Calculated properties

## Al$_{3}$Ni$_{2}$Ru [P-3m1, #164]
MACE-MPA-0 (machine-learned potential) results
lowest optical phonon at the zone centre (negative if imaginary): 144.1 cm⁻¹

## RuTi$_{15}$ [Pm-3m, #221]
PET-OMat-S (machine-learned potential) results
lowest optical phonon at the zone centre (negative if imaginary): -123.2 cm⁻¹

## Ni$_{6}$CoZr [P4/mmm, #123]
EAM (force field) results
lowest optical phonon at the zone centre (negative if imaginary): 108.8 cm⁻¹

## Pd$_{9}$Mn$_{2}$Zr [P4/mmm, #123]
PET-OMat-S (machine-learned potential) results
lowest optical phonon at the zone centre (negative if imaginary): 72.61 cm⁻¹

## CdGa4Bi4Se [R3m]
PET-OMAD-S (machine-learned potential) results
lowest optical phonon at the zone centre (negative if imaginary): 19.28 cm⁻¹

## WFe$_{5}$Si$_{4}$ [P4/mmm, #123]
PET-OMat-S (machine-learned potential) results
lowest optical phonon at the zone centre (negative if imaginary): 76.97 cm⁻¹

## Al$_{3}$In$_{4}$AgBa$_{2}$ [P-4m2, #115]
DFT-HSE06 results
lowest optical phonon at the zone centre (negative if imaginary): 26.36 cm⁻¹

## C$_{2}$N$_{4}$O$_{4}$S$_{3}$ [C2/c, #15], pressure: 3 GPa
PET-OMAD-S+D3(BJ) (machine-learned potential) results
lowest optical phonon at the zone centre (negative if imaginary): 58.96 cm⁻¹

## Na$_{9}$PTe$_{3}$ [Pm-3m, #221]
PBEsol+D3(BJ) results
lowest optical phonon at the zone centre (negative if imaginary): 57.30 cm⁻¹

## TiCu$_{2}$O$_{4}$ [Fd-3m, #227]
MACE-MPA-0 (machine-learned potential) results
lowest optical phonon at the zone centre (negative if imaginary): 53.40 cm⁻¹

## In3SnBi [P21/m]
DFT-PBEsol results
lowest optical phonon at the zone centre (negative if imaginary): 19.73 cm⁻¹

## YLaSbP [R3m, #160]
DFT-HSE06 results
lowest optical phonon at the zone centre (negative if imaginary): 103.0 cm⁻¹

## Cd$_{2}$Pd$_{2}$Ba$_{3}$ [Immm, #71]
PET-OMat-S (machine-learned potential) results
lowest optical phonon at the zone centre (negative if imaginary): 37.39 cm⁻¹

## Ni$_{8}$CoFe$_{3}$ [Cmmm, #65]
MEAM (force field) results
lowest optical phonon at the zone centre (negative if imaginary): 112.5 cm⁻¹

## PdZrBa$_{2}$O$_{6}$ [Fm-3m, #225]
MACE-MPA-0 (machine-learned potential) results
lowest optical phonon at the zone centre (negative if imaginary): 92.77 cm⁻¹

## Ni$_{4}$Pt$_{3}$ [R3, #146]
DFT-PBEsol results
lowest optical phonon at the zone centre (negative if imaginary): 104.4 cm⁻¹

## Ga$_{8}$EuSr [C2/m, #12]
MACE-MPA-0 (machine-learned potential) results
lowest optical phonon at the zone centre (negative if imaginary): 27.06 cm⁻¹

## HfCr$_{3}$CN$_{3}$ [P4/mmm, #123]
DFT-HSE06 results
lowest optical phonon at the zone centre (negative if imaginary): 152.1 cm⁻¹

## Pd$_{5}$Ba$_{6}$O$_{15}$ [R32, #155]
DFT-PBEsol results
lowest optical phonon at the zone centre (negative if imaginary): -239.7 cm⁻¹

## Ga$_{6}$Cs [Pm-3m, #221]
vdW-DF2 results
lowest optical phonon at the zone centre (negative if imaginary): -48.12 cm⁻¹

## Sc$_{4}$SiGeS$_{2}$ [Cmmm, #65]
PET-MAD-S 1.6 (machine-learned potential) results
lowest optical phonon at the zone centre (negative if imaginary): 125.8 cm⁻¹

## SnNiCu$_{2}$ [P4/mmm, #123], under uniaxial strain of -4.5% in the [110] direction, other dimensions fixed
CHGNet 0.3.0 (machine-learned potential) results
lowest optical phonon at the zone centre (negative if imaginary): 85.52 cm⁻¹

## Co2AuSn [P4/mmm]
DFT-r2SCAN results
remark: doubtful: it relaxed to a cell whose proportions differ from the given one's by over 8%
lowest optical phonon at the zone centre (negative if imaginary): 80.28 cm⁻¹

## Ni$_{2}$CuCo$_{3}$ [P3m1, #156]
MACE-MPA-0 (machine-learned potential) results
lowest optical phonon at the zone centre (negative if imaginary): 72.23 cm⁻¹